When Sr8Sc4Ga4O19 (Cm) is calculated with r²SCAN, the net magnetic moment μ is 0.0 μ_B/atom.